First-principles data

When Be(BH4)H [I212121] is calculated with PBE, the ΔHf is -0.09 eV per atom.
When SrBe2P2 [I4/mmm] is calculated with r2SCAN, the ΔHf is -0.84 eV per atom.
We ran PBE on HfCoP [Pnma] and found that its ΔHf is -1.12 eV per atom.
When Ta3TeSe5 [Cm] is calculated with optB86b-vdW, the ΔHf is -0.73 eV per atom.
When Na2InBi [P4/mmm] is calculated with r2SCAN, the ΔHf is -0.30 eV per atom.
We ran r2SCAN+rVV10 on Mg2Cd2TeS3 [P-4m2] and found that its ΔHf is -1.11 eV per atom.
When Tl5Tm2Bi3Te10 [P2/m] is calculated with r2SCAN+rVV10, the ΔHf is -0.65 eV per atom.
When KDy2NiO5 [C2/m] is calculated with r2SCAN+U, the ΔHf is -2.77 eV per atom.
When CaLaTl [Pnma] (no spin) is calculated with r2SCAN, the ΔHf is -0.45 eV per atom.
When CsPaO3 [Pm-3m] is calculated with HSE06, the ΔHf is -3.16 eV per atom.
When KLiMnTe2 [I-4m2] is calculated with r2SCAN, the ΔHf is -1.05 eV per atom.
When Ca(OH)Cl·5H2O [C2] is calculated with r2SCAN+D3, the ΔHf is -1.32 eV per atom.